DFT results

orthorhombic ordered EuSe$_{1.5}$S$_{0.5}$ (Imm2)
functional: DFT (PBEsol)
formation energy: -1.38 eV per atom